Calculated properties

* cyclo[C(CH2)CCHCHCH]* → cyclo[C(CH2)CCCHCH]* + H* step on D0₂₃-ZrAl3(110) (Al termination): optB88-vdW//rev-vdW-DF2 (remark: not checked against measurements) ΔE_rxn (species adsorbed separately) -0.20 eV
* splitting of CH2CC* into CH2* and C2* on the NiAl(100) surface with aluminum as the outermost layer: rev-vdW-DF2 (remark: not checked against measurements) ΔE_rxn (species adsorbed separately) 0.10 eV
* surface reaction MoF3_ads → MoF2_ads + F_ads on tetragonal MoSi2(110) terminated by both Mo and Si atoms: optB88-vdW//rev-vdW-DF2 (remark: this method puts whole depositions too far uphill) ΔE_rxn (species adsorbed separately) 0.11 eV
* Si(111) capped by a monolayer of Cl, one on each topmost Si, etch step (*Si)2SiCl2 + F(g) → (*Si)SiCl2F + *Si• (F• breaking the Si-Si back bond; once the site has reacted with 1 Cl2), cell area 1.15 nm²: r²SCAN+rVV10 (remark: not checked against measurements; an adsorbed atom starts beneath the surface; includes the strain of a crowded layer) ΔE (separated reactants → product, best site) -5.04 eV
* vitreous GeSe2, reaction Se-Se + H2 → Se-H + H-Se of one molecule with one Se-Se bond, bond length 2.35 Å at one typical site, Se under attack bonded to 1 Se and 1 Ge, leaving Se to 1 Se and 1 Ge, inclined 94° to the bond: PBE0-D3(BJ) on r²SCAN+rVV10 geometries (remark: the same calculation in r2SCAN+rVV10 missed its lab check on reaction energies; a learned potential made the glass) reaction energy ΔE referenced to the isolated molecule and the bare glass, negative if favorable -0.20 eV
* bond-breaking step that turns adsorbed Hf(NH3)I2 into adsorbed Hf(NH2)I2 plus hydrogen adatom on Hf/N-terminated HfN(100): optB88-vdW//rev-vdW-DF2 (remark: this method puts whole depositions too far uphill) ΔE_rxn (species adsorbed separately) -1.36 eV
* dissociation of adsorbed CH2CCH into adsorbed CHCCH and H on Ir(100): r²SCAN+rVV10//rev-vdW-DF2 (remark: not checked against measurements) ΔE_rxn (species adsorbed separately) 0.24 eV
* β-Si3N4(0001) (NH2: 6.0/nm², NH: 6.0/nm²), reaction N-H* + Mg(EtCp)2 → N-Mg(EtCp)* + EtCpH (first ligand exchange), simulation cell of area 1.50 nm²: rev-vdW-DF2//r²SCAN+rVV10 (remark: not checked against measurements) ΔE_rxn (separated reactants → separated products) 0.00 eV, energy of reaction ΔE_r at the most favourable site studied (reactants and products both separated) -0.39 eV, energy of reaction with all products still adsorbed, relative to the isolated reactants 0.06 eV
* breakup of surface-bound CCHC into adsorbed CHC and a C adatom on the (111) face of rhodium already carrying 6.0 nitrogen atoms per square nanometer, A = 1.01 nm²: rev-vdW-DF2 (remark: not checked against measurements; the layer has a lower arrangement that the search missed) ΔE_rxn (species adsorbed separately) 0.75 eV
* α-cristobalite SiO2(101) with 4.9 single silanols per nm², etch step (*O)3Si(CH3) + Cl(g) → (*O)3Si(CH2•) + HCl(g) (Cl• taking H), 1.63 nm² cell: HSE06-D3(BJ)//r²SCAN+rVV10 with a CCSD(T) cluster correction (remark: not checked against measurements; the product is barely a minimum; without the halogen atom's spin-orbit coupling) reaction energy ΔE_r (free reactants to adsorbed products, desorption excluded) -0.10 eV
* organosilicate glass (SiCOH) with one methyl group to each Si (modelled as Si22C22O33H66), reaction Si-CH3 + CH3OH → Si-OCH3 + CH4 of one molecule with one Si-CH3 bond, mean over 3 typical bonds: r²SCAN on r²SCAN+rVV10 geometries (remark: the same calculation in r2SCAN+rVV10 missed its lab check on reaction energies; the glass is a bond-switching model) ΔE_r (free gas + empty glass → reacted glass + free gaseous byproduct, < 0 if favorable) -1.19 eV
* PF* + * → F* + P* on Al/Ru-terminated RuAl(110), with * a surface site: RPBE//rev-vdW-DF2 (remark: not checked against measurements) ΔE_rxn (species adsorbed separately) -0.35 eV
* otherwise H-passivated Si(110) surface, reaction Br* + H* → HBr(g) (recombinative desorption) at two top atoms that face each other across a trough (Ge-Br and Ge-H), surface supercell of 1.25 nm²: HSE06-D3(BJ)//r²SCAN+rVV10 (remark: not checked against measurements) ΔE_rxn (separated products) 2.67 eV
* amorphous SiO2 with one OH group to six Si (modelled as Si36O75H6), reaction Si-O + HBr → Si-Br + H-O of one molecule with one Si-O bond, at one 1.61 Å bond picked as typical, with the attacked Si bonded to 4 O, and the leaving O to 2 Si at an angle of 156° to the bond: r²SCAN+rVV10 (remark: this method missed its lab check on reaction energies; the glass is a bond-switching model) reaction energy ΔE referenced to the isolated molecule and the bare glass, negative if favorable 1.03 eV
* elementary step Ni(CH3N(CH2)CH2CH2N(CH3)CH3)_ad → Ni_ad + CH3N(CH2)CH2CH2N(CH3)CH3_ad on aluminum-terminated Ni2Al3(10-11): rev-vdW-DF2 (remark: this method puts whole depositions too far uphill) ΔE_rxn (species adsorbed separately) 0.00 eV
* a-InGaZnO4 (6.9 OH/nm²), reaction OH* + H2S → SH* + H2O (surface group's replacement), simulation cell of area 1.16 nm²: HSE06-D3(BJ)//r²SCAN+rVV10 (remark: not checked against measurements; one patch of a glass that a learned potential made; other bonds change too) ΔE_rxn (separated reactants → separated products) -0.24 eV, energy of reaction with all products still adsorbed, relative to the isolated reactants -1.15 eV, energy cost of releasing the product molecule from the surface into the gas phase 0.91 eV
* the reaction Al(iPr-amd)Cl* → AlCl* + iPr-amd* on Al/Cu-terminated η2-CuAl(001) (axes b < c < a), iPr-amd: N,N'-diisopropylacetamidinate: optB88-vdW//rev-vdW-DF2 (remark: this method puts whole depositions too far uphill) ΔE_rxn (species adsorbed separately) 0.42 eV
* vitreous GeSe, reaction Ge-Se + HCl → Ge-Cl + H-Se of one molecule with one Ge-Se bond, one site chosen for a low TS energy: bond length 2.41 Å, Ge under attack bound to 1 Se and 3 Ge, departing Se bound to 2 Ge, ∠Ge–Se–Ge = 113°: PBE0-D3(BJ) on r²SCAN+rVV10 geometries (remark: the same calculation in r2SCAN+rVV10 missed its lab check on reaction energies; a learned potential made the glass; the attacked bond doesn't fully break) reaction energy ΔE referenced to the isolated molecule and the bare glass, negative if favorable 0.13 eV
* vitreous Al3O3N, reaction Al-N + HCl → Al-Cl + H-N of one molecule with one Al-N bond, at one 1.97 Å bond picked for a low transition state and for a low product, with the attacked Al bonded to 2 O and 2 N, and the leaving N to 4 Al at angles of 106°, 113° and 117° to the bond: r²SCAN on r²SCAN+rVV10 geometries (remark: the same calculation in r2SCAN+rVV10 missed its lab check on reaction energies; a learned potential made the glass; other bonds change too; the search is unsure in glasses with a metal; the molecule falls apart with no barrier; includes a lasting rearrangement of the glass) reaction energy ΔE referenced to the isolated molecule and the bare glass, negative if favorable 0.23 eV
* the reaction SiH3Cl* → SiH3* + Cl* on Si-terminated NiSi2(111) precovered with 15.6 Ni per nm², 1.15 nm² cell: r²SCAN+rVV10//rev-vdW-DF2 (remark: not checked against measurements) ΔE_rxn (species adsorbed separately) -0.24 eV
* CH3CH2I* → C2H5* + I* on EtCp-precovered Ru(0001) (1.9 EtCp/nm²), A = 1.59 nm²: rev-vdW-DF2 (remark: not checked against measurements) ΔE_rxn (species adsorbed separately) -1.32 eV
* otherwise H-passivated Ge(110) surface, reaction GeCl3* + H* → GeCl2* + HCl(g) (elimination from an adsorbed fragment; the group's Cl leaves with the other site's H) at two bonded surface atoms (Ge-GeCl3 and Ge-H), surface supercell of 1.36 nm²: HSE06-D3(BJ)//r²SCAN+rVV10 with a ωB97M-V cluster correction (remark: not checked against measurements) ΔE_rxn (separated products) 2.41 eV, ΔE_rxn (adsorbed products, before desorption) 2.16 eV, E_des (product) 0.25 eV
* reaction Pt(MeCp)* + O* → Pt* + cyclo[C(CH3)(O)CHCHCHCH]* on Pt(111): r²SCAN+rVV10//rev-vdW-DF2 (remark: this method puts whole depositions too far uphill) ΔE_rxn (species adsorbed separately) 0.26 eV
* the reaction cyclo[CCHCHCHCH]* → cyclo[CCCHCHCH]* + H* on Al/Cu-terminated θ-CuAl2(101): rev-vdW-DF2 (remark: not checked against measurements) ΔE_rxn (species adsorbed separately) 0.25 eV